compound; space group; case; theory; remark; result
bixbyite indium(III) oxide; -; C_O–Zn_In complex, charge +3, C1 symmetry, local vibrational mode: the highest of 3, mainly a stretch of O-C; PBEsol at r²SCAN's lattice; its lab check passed, but had no case like this; harmonic frequency 1364 cm⁻¹
free-standing (111) slab of polar orthorhombic (Pca21) ZrO2 with 5 cation layers; -; polar axis c, with 1 × (O replaced by N on the positive face and H⁺ added on the negative face) per 46 Å² cell; one-shot HSE06 on r²SCAN+rVV10 orbitals and geometries; "not checked against measurements; sensitive to the arrangement of H; the k-mesh can miss a band edge"; "ionisation energy of the positively polarised face 7.32 eV; ionisation potential at the negatively polarised face 6.91 eV; depth of the conduction band minimum below the vacuum level of the positive polar face 2.05 eV; electron affinity (EA) on the face with negative polarisation charge 1.64 eV; computed electronic band gap (counting any surface states) 5.26 eV"
hydroxylated monoclinic HfO2(-111), with 2.3 terminal OH and 2.3 bridging OH per nm²; -; "N atom (bonded to H and 2 C; donating an H bond to O) of intact adsorbed pyrrole, coverage 0.76 per nm²"; HSE06 ΔSCF on r²SCAN+rVV10 geometries; not checked against measurements; core-level N 1s binding-energy shift (relative to N bonded to H and 2 C in gaseous pyrrole) -1.02 eV
pristine molybdenum (110) substrate; -; I atom (bonded to 3 Mo of the surface) of reacted HI (split into I (on Mo) and H (on Mo)), coverage 0.89 per nm²; r²SCAN+rVV10; other products may be lower; "closest I–Mo contact distance to the surface 2.84 Å; largest I(adsorbate)–Mo(surface) bond distance 2.87 Å; z − z(top heavy atom of the adsorbate-free surface) 2.3 Å"
methylated amorphous SiO2 with 2.8 Si-CH3/nm² and 1.4 OH/nm² (model of SiOCH); -; reaction O-H* + CoCp(CO)2 → O-Co(CO)2* + CpH (CoCp(CO)2 = dicarbonyl(cyclopentadienyl)cobalt), 1.45 nm² cell; HSE06-D3(BJ)//r²SCAN+rVV10; "not checked against measurements; one patch of a glass that a learned potential made; the slab may have a lower form"; reaction energy to the adsorbed products, relative to the separated reactants 0.67 eV
InGaZnO4 (amorphous, low density, 5.53 g/cm³); -; "Zn atom (bonded to 3 O; to 4 O without the defect; 3.08 Å from the defect) at interstitial H (charge +1; as a hydroxyl; nearest metals Ga at 2.5 Å, In at 2.7 Å, In at 2.7 Å, In at 2.8 Å and Zn at 3.1 Å)"; LAK on r²SCAN geometries; "such values missed their lab check; a learned potential made the glass"; zinc-67 quadrupolar coupling C_Q 50.1 MHz
tetragonal (P42/nmc) HfO2 with Gd on 6.25% of the cation sites, Si on 3.12% of the cation sites and compensating vacancies on 1.56% of the O sites; -; stress-free, one quasi-random Hf29Gd2SiO63 cell; r²SCAN+rVV10; "the tetragonal cell is distorted, and is tetragonal only on average; the atoms moved further after the cell was relaxed, which leaves some stress"; "mean Bader charge on Gd atoms 2.23 e; mean Bader charge on Hf atoms 2.73 e; mean Bader charge on Si atoms 3.31 e; mean Bader charge on O atoms -1.38 e"
cluster of 2 Ag atoms on freestanding single-layer MoS2 with one S vacancy per 16 top-layer S sites; -; lowest form found, unreacted with the surface; rev-vdW-DF2; "the same calculation in r2SCAN+rVV10 missed its lab check; each separated part has a vacancy of its own; a much lower form may have been missed; a cluster changed between flat and heaped in this method; the flat form isn't level"; "average adatom–adatom binding energy per atom of the cluster, isolated-adatom reference (positive = attractive) -0.57 eV; energy cost of splitting off one atom as an isolated adatom -1.15 eV"
P21/c monoclinic phase of HfO2 with Te dopants occupying 3.12% of cation sites; -; stress-free, one quasi-random Hf31TeO64 cell; r²SCAN+rVV10; -; "effective coordination number of Te 4.3; mean bond length of tellurium atoms 2.043 Å; effective coordination number of Hf 6.7; mean bond length of hafnium atoms 2.127 Å; effective coordination number of O 3.4; mean bond length of oxygen atoms 2.127 Å"
clean (111) surface of platinum; -; bis(ethylbenzene)molybdenum adsorbed, 1.07 nm² cell; r²SCAN+rVV10; "crowded by its periodic images; the adsorbed molecule has a nearly broken bond"; "change in the cell's dipole moment on adsorption (positive if its positive end points outward) 1.31 e Å; ΔWF upon adsorption -2.22 eV; zero-point vibrational energy correction to E_ads -0.10 eV; harmonic adsorption entropy at 250 °C and 1 bar -247 J/(mol K)"
Mo-doped monoclinic ZrO2 (P21/c) with 6.25% of cation sites doped and charge-compensating cation vacancies on 3.12% of cation sites; -; stress-free, one quasi-random Zr29Mo2O64 cell; r2SCAN meta-GGA; -; "average low-frequency dielectric constant at constant strain 21.2; minimum principal static dielectric constant (clamped, constant strain) 18.3; intermediate principal value of the clamped static dielectric tensor 22.3; ε_max^S (static, largest principal value) 23.0"
LiNbO3-type lithium tantalate; -; Ga_Ta center, with chemical potentials relative to the elements of 0 eV for Ga and 0 eV for Ta; r²SCAN with HSE06 band edges; not checked against measurements; "charge-state +4 formation energy (EF at the VB maximum) 4.29 eV; charge-state +3 formation energy (EF at the VB maximum) 4.61 eV; charge-state +2 formation energy (EF at the VB maximum) 6.01 eV; charge-state +1 formation energy (EF at the VB maximum) 7.30 eV; charge-state 0 formation energy (EF at the VB maximum) 8.94 eV; charge-state -1 formation energy (EF at the VB maximum) 10.05 eV"
Ge dangling-bond centre with two Ge and one Si neighbours near the interface of SiO2 and relaxed Si0.25Ge0.75(001); -; 0.5 Å into the Si0.25Ge0.75 from interface 2, total charge 0, reaction: Ge• + H2 → Ge-H + H; HSE06 hybrid DFT; "one path at one site in one model; the released atom ends up bonded, not free; more than one step, with one saddle converged; this method missed its lab check"; transition-state energy, ETS, with the bare neutral dangling bond and H2 in the gas phase as the energy zero 1.45 eV
pristine (110) facet of Ta; -; ordered monolayer of the phosphonic acid C8H19O3P (R-PO(OH)2 → RPO3H* + ½ H2, R = octyl); rev-vdW-DF2; this kind of calculation missed its lab check; molecular areal density of lowest energy per molecule (candidates 3.72, 4.35 and 5.21) 4.35 molecules/nm²
AlCu; C2/m, monoclinic; W_Al center, the 4i Al site whose nearest neighbor is Cu at 2.50 Å, cell with β = 125°; r²SCAN + defect scattering theory; not checked against measurements; "isotropic average of the dilute-limit defect resistivity per at.% 37.5 μΩ cm per at.%; Δρ0,a/c in the dilute limit 44.1 μΩ cm per at.%; dilute-limit defect resistivity per at.% for current along b 34.0 μΩ cm per at.%; c-axis residual resistivity per atomic percent in the dilute limit 31.9 μΩ cm per at.%"
germanium; -; C_Ge–H_i complex, in its lowest form at each charge; HSE06 hybrid DFT; -; "change in defect formation energy at -1.5% volumetric strain under hydrostatic deformation, charge state -1, Fermi level at the VBM -113 meV; change in defect formation energy at +1.5% volumetric strain under hydrostatic deformation, charge state -1, Fermi level at the VBM 103 meV; strain-induced change in formation energy of the defect in charge state -1 with the Fermi level at the valence band maximum, most favourable orientation, (001) biaxial strain of -2% -323 meV; strain-induced change in formation energy of the defect in charge state -1 with the Fermi level at the valence band maximum, most favourable orientation, (001) biaxial strain of +2% -20 meV; E_form(ε = -1%) − E_form(ε = 0), uniaxial σ ∥ [110], q = -1, EF = EV, lowest-energy orientation -168 meV; E_form(ε = +1%) − E_form(ε = 0), uniaxial σ ∥ [110], q = -1, EF = EV, lowest-energy orientation -54 meV"
CH3C(CH2)C(CH3)CH3 on the (10-15) surface of ruthenium; -; -; rev-vdW-DF2; this method missed its lab check; formation energy (reference species: CH4(g), H2(g)) 2.60 eV
clean Cu(111) vs. amorphous Ta2O5 with 4.7 OH/nm²; -; initial uptake of tetrakis(ethylmethylamido)hafnium with no inhibitor, precursor at 10 Pa; transition-state theory on optB88-vdW//r²SCAN+rVV10 (no better than guessing on published processes); "r2SCAN+rVV10 missed its lab check on sticking probabilities; first steps on ideal surfaces, not a film's selectivity; one patch of a glass that a learned potential made; the slab has a lower form; this approach missed its lab check on selectivity; uptake on Cu(111) may be too high; uptake on Ta2O5 may be too high"; "log10 of the uptake rate ratio of Cu(111) to Ta2O5 at 150 °C 0.0; log10 of the uptake rate ratio of Cu(111) to Ta2O5 at 250 °C 0.0; log10 of the uptake rate ratio of Cu(111) to Ta2O5 at 350 °C -0.3"
silicon; -; Nb_i center, charge +2, spin 3/2, about Td symmetry, nucleus: Si with 4 Si at 2.34 to 2.36 Å, 4.83 Å from the atom with the most spin, mean of 4 alike; DD-PBE0 on HSE06 geometries; sensitive to the k-mesh; Voronoi spin population of the atom 0.032 electrons
polar orthorhombic (Pca21) HfO2 with Ba on 3.12% of the cation sites and compensating vacancies on 1.56% of the O sites; -; clamped to the polar phase's (001) plane at 0% biaxial strain, in its own lowest orientation, one quasi-random Hf31BaO63 cell; r²SCAN+rVV10; -; "mean Bader charge on Ba atoms 1.52 e; mean Bader charge on Hf atoms 2.73 e; mean Bader charge on O atoms -1.36 e"
reaction Rh(C2H4)2(acac)* + O* → Rh(C2H4)2* + CH3C(O)2CHC(CH3)O* on Rh(211); -; acac: acetylacetonate; optB88-vdW//rev-vdW-DF2; "the same calculation in rev-vdW-DF2 missed its lab check; only an estimate, as no saddle converged"; activation barrier from reactants adsorbed at infinite separation 0.75 eV
pristine (110) facet of W; -; ordered monolayer of the phosphonic acid C11H25O3P (R-PO(OH)2 → RPO3H* + ½ H2, R = undecyl), 4.04 molecules per nm², 2 per cell; r²SCAN+rVV10 on rev-vdW-DF2 geometries; not checked against measurements; "ΔE_rxn per molecule (vs uncoated surface + gas, negative if favourable) -3.77 eV; work function Φ of the uncoated substrate 5.02 eV"
4H-SiC; P63mc; interstitial Fe, 4H polytype, charge 0, spin 1, about C3v symmetry, nucleus: C with 4 Si at 1.81 to 1.96 Å and 1 Fe at 2.05 Å, 2.05 Å from the atom with the most spin, mean of 3 alike; r²SCAN on HSE06 geometries; -; Voronoi spin population of the atom 0.017 electrons
non-crystalline In–Ga–Zn oxide with [In]:[Ga]:[Zn] = 3:1:1; -; "O atom (bonded to 4 In; 3.37 Å from the defect) at an O vacancy (charge +2; the missing O was bonded to 4 In; nearest metals In at 2.4 Å, Ga at 2.4 Å, In at 2.6 Å, In at 2.7 Å and In at 2.7 Å)"; HSE06 on r²SCAN geometries; "such values missed their lab check; a learned potential made the glass; the structure isn't a minimum in HSE06"; ¹⁷O NMR quadrupolar coupling parameter C_Q -2.83 MHz
amorphous In-Ga-Zn oxide (In:Ga:Zn = 2:1:3); -; "Zn atom (bonded to 6 O; 2.50 Å from the defect) at interstitial H (charge -1; as a hydroxyl; nearest metals Zn at 2.5 Å, Zn at 2.5 Å, Zn at 2.6 Å, In at 2.7 Å and In at 2.7 Å)"; LAK on r²SCAN geometries; "such values missed their lab check; a learned potential made the glass; metals trap two of the electrons, and in HSE06 such forms are almost never as stable as charge +1; includes a lasting rearrangement of the glass"; zinc-67 quadrupolar coupling C_Q -11.5 MHz
P2 on the Si-terminated (111) surface of CoSi2; -; -; rev-vdW-DF2; some starts fell apart, so it may be short-lived; "Bader net charge Q_ads -0.81 e; adsorption-induced work function shift Δφ for a surface area of 1.12 nm² per adsorbate 0.11 eV; highest harmonic wavenumber of the adsorbate 307 cm⁻¹"
electron-induced heterolytic cleavage SiClBr → SiCl⁺ + Br⁻ in the gas phase; -; -; r²SCAN-D4//ωB97X-D3(BJ); not checked against measurements; thermochemical reaction threshold ΔE(0 K) 7.93 eV
aluminum nitride; -; B_Al center, charge +1, spin 1/2, about Cs symmetry, nucleus: N with 3 Al at 1.88 to 1.90 Å, with the most spin; PBEsol on HSE06 geometries; -; "¹⁴N isotropic hyperfine coupling constant 15.6 MHz; b(¹⁴N) in A∥ = a + 2b 31.2 MHz; quadrupolar coupling constant CQ for nitrogen-14 4.97 MHz; Voronoi spin population of the atom 0.687 electrons"
zinc sulphide; F-43m, cubic; intrinsic stacking fault on (111), under 2% tensile biaxial strain in the plane; r2SCAN meta-GGA; -; "excess volume per unit fault area, ΔV/A 0.022 Å; change in electron potential energy across the fault in the direction of the cation face 0.048 eV"
the gas-phase ion-pair formation e⁻ + InMeBr → InMe⁺ + Br⁻ + e⁻; -; -; CCSD(T)//ωB97X-D3(BJ); not checked against measurements; thermochemical reaction threshold ΔE(0 K) 6.33 eV
vanadium nitride; P-6m2, hexagonal; Cu_i center; r2SCAN meta-GGA; -; "Cu Bader charge 0.05 e; μ(Cu) 0.0 μB; relaxation volume 15.4 Å3; shortest Cu-N interatomic distance 1.77 Å; shortest Cu-V interatomic distance 2.21 Å"
V_N in a TiN(111)/m-HfO2(001)/TiN(111) stack; -; 1.1 Å inside the electrode from interface 1, at a site bonded to 6 Ti, 6.3×10¹³ per cm²; GGA-PBEsol; "one site in one model; the oxide holds a little charge at the Fermi level; only its sign was checked against measurements"; change in the barrier to electrons at the gate electrode (positive when the effective work function goes up) 0.02 eV